Computed values

Task: estimate the PBEsol on HSE06 geometries result for a pair made of calcium on the gallium site and fluorine on the nitrogen site in GaN (charge 0, spin 1/2, about C1 symmetry, nucleus: Ca with 1 F at 2.18 Å and 3 N at 2.21 to 2.24 Å, part of the defect, 3.12 Å from the atom with the most spin) (remark: this charge is never the stable one; the isotropic part lacks core polarization).
Answer: isotropic ⁴³Ca hyperfine coupling a -21.7 MHz and anisotropic ⁴³Ca hyperfine constant b (A∥ = a + 2b) -2.83 MHz